[r2SCAN+rVV10] dicarbon monofluoride (C₂F) (P3̄m1, No. 164): density = 3.33 g/cm³, cohesive energy = 6.06 eV/atom
[r2SCAN+U] strontium iron molybdenum oxide (Sr₂FeMoO₆) (C2/m, No. 12): density = 5.61 g/cm³; vs experimental value: Sr2FeMoO6 (double perovskite, P4/mmm): density = 5714 kg/m³
[r2SCAN+U] PbNiPdF₆ (P2₁, No. 4): density = 6.02 g/cm³
[r2SCAN+D4] Sb2Te2Se (R-3m): density = 6.18 g/cm³, energy above competing phases = 39 meV/atom
[r2SCAN meta-GGA] CsRu(PO4)2 (P-3c1): density = 3.78 g/cm³, energy above competing phases = -12 meV/atom, cohesive energy = 5.04 eV/atom
[r2SCAN meta-GGA] CeFeSi₃ (I4mm, No. 107): density = 5.78 g/cm³, energy above competing phases = 9 meV/atom, cohesive energy = 5.04 eV/atom, states at Fermi level = 0.51 per eV per atom
[r2SCAN meta-GGA] Pt3Ga3Sn4 (Im-3m): density = 10.46 g/cm³, energy above competing phases = 171 meV/atom, cohesive energy = 4.17 eV/atom, states at Fermi level = 0.34 per eV per atom
[r2SCAN meta-GGA] VCoAl5 (P4/mmm): density = 3.93 g/cm³, energy above competing phases = 68 meV/atom, cohesive energy = 4.22 eV/atom, states at Fermi level = 0.43 per eV per atom
[r2SCAN meta-GGA] vacancy-ordered double perovskite cesium hexaiodotellurate(IV): density = 4.55 g/cm³, energy above competing phases = -83 meV/atom, cohesive energy = 2.19 eV/atom; vs experimental value: density = 4.7 g/cm³ (cubic)
[r2SCAN+rVV10] CsTlTe₂ (I4̄m2, No. 119): density = 6.04 g/cm³, energy above competing phases = 59 meV/atom, cohesive energy = 2.68 eV/atom
[r2SCAN+U] Co2(PO4)(OH) (Cc): density = 4.03 g/cm³, energy above competing phases = 59 meV/atom
[r2SCAN meta-GGA] WRe₂O₆ (Pbcn, No. 60): density = 11.40 g/cm³, energy above competing phases = 50 meV/atom, cohesive energy = 6.26 eV/atom, states at Fermi level = 0.10 per eV per atom
[r2SCAN+rVV10] BaCaY₂Te₅ (Cmcm, No. 63): density = 5.28 g/cm³, cohesive energy = 4.69 eV/atom
[GGA-PBE] Cs₄HfSe₄ (P4̄3m, No. 215), treated as non-magnetic: density = 4.27 g/cm³, cohesive energy = 3.46 eV/atom
[r2SCAN meta-GGA] cubic Laves phase ZrNi₂: density = 8.39 g/cm³, energy above competing phases = 57 meV/atom, cohesive energy = 5.39 eV/atom, states at Fermi level = 0.97 per eV per atom
[r2SCAN meta-GGA] LiSc₃Al₂ (P4/nmm, No. 129): density = 2.74 g/cm³, energy above competing phases = 16 meV/atom, cohesive energy = 3.80 eV/atom, states at Fermi level = 0.60 per eV per atom